DFT results

| Compound | Space group | Method | Theoretical band gap on the k-point mesh, which may exceed the true gap (0 if below 0.1 eV) [eV] |
|---|---|---|---|
| EuNi<sub>4</sub>Cd<sub>4</sub> | P6<sub>3</sub>/mmc | PBE+U | 0.00 |
| MnSnAs | Fddd | GGA-PBE | 0.00 |